DFT results

We ran r2SCAN meta-GGA on an O atom (bonded to 2 In and 1 Zn; to 3 In and 1 Zn without the defect; 3.00 Å from the defect) at an O vacancy (charge +2; the missing O was bonded to 2 In and 1 Zn; nearest metals Zn at 2.8 Å, In at 2.9 Å, Zn at 3.2 Å, In at 3.3 Å and Ga at 3.6 Å) in amorphous InGaZnO4 of low density (5.53 g/cm³) (remark: not checked against measurements; a learned potential made the glass; without the cell's charged background, about 0.2 eV higher per unit of positive charge; with the core hole its sign may differ) and found that its O 1s binding energy shift without final-state effects, relative to the O average in the defect-free film is -0.21 eV and its O 1s binding energy shift in the initial-state approximation, relative to the same atom without the defect is 0.15 eV.

When the gas-phase dissociative electron attachment e⁻ + InMe2(NMe3) → InMe2⁻ + NMe3 is calculated with ωB97M-V//ωB97X-D3(BJ) (remark: not checked against measurements), the thermochemical onset at 0 K is -0.55 eV.

We ran HSE06-D3(BJ)//r²SCAN+rVV10 on the reaction O-WF5* + GeH4 → O-WHF4* + GeH3F (ligand swap with a co-reactant; following O-H* + WF6 → O-WF5* + HF; the grafted W is bonded to one O of the surface) on α-cristobalite SiO2(101) with 4.9 single silanols per nm² (1.63 nm² cell) (remark: not checked against measurements) and found that its activation barrier relative to the adsorbed state is 1.39 eV, its ΔE‡ measured from the infinitely separated reactants is 1.07 eV, its activation energy of the reverse reaction starting from the adsorbed products is 0.58 eV and its overall kinetic barrier for reaction and desorption (largest cumulative climb between any state and a later one) is 1.50 eV.

We ran binary-encounter-Bethe (BEB) theory on Hartree-Fock orbitals with an ωB97M-V threshold on gaseous SnMe3(NEt2) (name: (diethylamido)trimethyltin) (remark: not checked against measurements) and found that its electron-impact ionization rate constant (Maxwellian EEDF, Te = 2 eV) is 8.6e-16 m³/s, its electron-impact ionization rate constant (Maxwellian EEDF, Te = 3 eV) is 5.7e-15 m³/s, its electron-impact ionization rate constant (Maxwellian EEDF, Te = 5 eV) is 3.4e-14 m³/s and its electron-impact ionization rate constant (Maxwellian EEDF, Te = 10 eV) is 1.8e-13 m³/s.

We ran rev-vdW-DF2 on O3 adsorbed on a bare NiSi(010) slab, Pnma convention with the shortest lattice constant along b (coverage 0.89 × 10¹⁴ cm⁻², molecular state) (remark: may include a relaxation of the slab itself; the thin slab distorts; the surface is metastable, as it has a lower form; at best metastable, as a reacted form is lower in r2SCAN+rVV10) and found that its min. d(O–Si), adsorbate O to surface Si is 1.71 Å.

When titanium-site cerium in rutile titanium dioxide in P42/mnm, tetragonal is calculated with r2SCAN meta-GGA, the Q_Bader(Ce), q = +2 is 2.40 e and the Q_Bader(Ce), q = 0 is 2.42 e.

When titanium hopping between interstitial positions in WSi2 (tungsten disilicide) in I4/mmm, tetragonal is calculated with r2SCAN meta-GGA, the transition-state titanium magnetic moment is 0.0 μB, the defect relaxation volume in the saddle-point configuration is 26.0 Å^3, the d_min(Ti-Si) at the TS is 2.08 Å and the d_min(Ti-W) at the TS is 2.45 Å.

When the reaction O-H* + HfI4 → O-HfI3* + HI on a-WO3 with 4.1 OH/nm² (W native oxide model) (surface cell area 1.46 nm²) is calculated with rev-vdW-DF2//r²SCAN+rVV10 (remark: not checked against measurements; one patch of a glass that a learned potential made), the ΔEr for forming the adsorbed products from the non-interacting reactants is -1.02 eV, the overall reaction energy, separated reactants to separated products is -0.69 eV and the reaction energy for desorption of the gaseous product is 0.33 eV.

When free-standing 2H-MoS2 monolayer with Co at the S site is calculated with r²SCAN+rVV10 (remark: not checked against measurements), the formation energy when neutral (from hcp Co and α-S) is 4.10 eV.

When a free-standing (111) film of 8 cation layers cut from monoclinic (P21/c) HfO2 (in-plane lattice relaxed, with areas as cut, bare) is calculated with r²SCAN on r²SCAN+rVV10 geometries (remark: not checked against measurements), the surface energy γ (mean of both faces) is 1.46 J/m^2, the energy with respect to the bulk monoclinic (P21/c) phase is 276.8 meV per cation and the magnitude of the vacuum-level step across the film is 0.00 eV.

We ran HSE06 hybrid DFT on a Si dangling bond (backed by three N) with P in place of the Si near the interface of SiO2 on Si3N4 (6.8 Å into the amorphous Si3N4 from interface 1) (remark: one site in one model; this method missed its lab check) and found that its isotropic P-31 hyperfine coupling of the atom with the most spin at charge state +1 is 1982.8 MHz.

When the gas-phase reaction SnEt4 → SnHEt3 + C2H4 is calculated with transition-state theory on ωB97M-V//PBE0-D3(BJ) (remark: not checked against measurements), the log10[k∞(200 °C)/s⁻¹] is -21.6, the log10[k∞(300 °C)/s⁻¹] is -15.4 and the log10[k∞(400 °C)/s⁻¹] is -11.0.